Calculated properties

At the TPSS level, the (010) surface of Li5AlO4 in Pmmn (9.6 Å film) shows an E_vac − E_CBM of 1.40 eV.
At the GGA-PBE level, the (112̄0) facet of hexagonal C₂SiTi in P6₃mc, #186 (4.8 Å thick film) shows an E_vac − E_CBM of 4.07 eV.
At the GGA-PBEsol level, the (001) facet of orthorhombic ordered Sn₀.₅Ge₀.₅ in Pmma, #51 (H-terminated 12.3 Å slab) (remark: doubtful) shows a DOS within ~0.2 eV of EF of 0.049 states/eV per atom.
According to PBE+D3, a neutral missing oxygen atom (next to 2 Ga) in monoclinic InGa₂AlO₆ (indium gallium aluminum oxide) in Cm, #8 (supercell size: 30 atoms, reference: pure elements) (remark: doubtful: it includes the strain energy of another functional's geometry) has a formation energy of 3.71 eV.
According to DFT-LDA, a neutral V vacancy in VSe2 in P-3m1 (under +1.5% of biaxial strain in the (0001) plane, 24-atom cell, V-rich) (remark: doubtful: it includes the strain energy of another functional's geometry) has a formation energy of 3.55 eV.
At the PBE+D3(BJ) level, a neutral missing tantalum atom (site 2 of 2) in orthorhombic Ta₂WMoS₈ (tantalum tungsten molybdenum sulfide) in Pmm2, #25 (supercell size: 24 atoms, reference: pure elements) shows a formation energy of 6.67 eV.
At the optB86b-vdW level, a neutral missing gallium atom (site 2 of 2) in hexagonal Ag-Li-Ga compound Ag₃Li₃Ga₂ in P6̄m2, #187 (supercell size: 24 atoms, reference: pure elements) (remark: doubtful: it includes the strain energy of another functional's geometry) shows a formation energy of 0.86 eV.
According to r²SCAN, Al has a DOS within ~0.4 eV of EF of 0.364 states/eV per atom.
At the PET-MAD-S 1.6+D3(BJ) (machine-learned potential) level, trigonal ordered In₀.₅Ga₀.₅Se in P3̄m1, #164 shows an E_f of -0.65 eV per atom.
According to GGA-PBEsol, Pd6Si2Ge in P-6 has an E_f of -0.70 eV per atom.
At the GGA-PBEsol level, the (100) surface of TiGaSb in Fdd2 (5.3 Å film) shows a WF of 4.46 eV.
At the GGA-PBEsol level, wurtzite CdSe shows a bulk modulus B0 of 52 GPa. Measurements on it find a bulk modulus of 53.2 GPa (ultrasonics).
According to r²SCAN, a neutral hafnium antisite on the titanium site (site 2 of 2) in monoclinic HfTi₂VO₈ (hafnium titanium vanadium oxide) in Pm, #6 (calculated in a cell of 24 atoms) has a mean outward relaxation of the nearest neighbours around the defect of 0.087 Å and a maximum atomic displacement in the host lattice of 0.107 Å.
According to GGA-PBEsol, a tin substitutional on aluminum (site 5 of 5) in trigonal ordered W₀.₅Mo₀.₅Al₅ in P312, #149 (1 of 30 replaced) has a DOS within ~0.4 eV of EF of 0.209 states/eV per atom.
According to GGA-PBEsol, CsRb6Na5O12 in Pmm2 has a calculated VBM–CBM gap of 1.46 eV.
At the PBE+D3(BJ) level, an isolated sheet of monoclinic TiSnSe₄ (titanium tin selenide) in P2₁/m, #11 (number of layers: 2) (remark: doubtful: the gap is so narrow that the bands may be crossed or inverted) shows a calculated minimum direct band gap of 0.285 eV.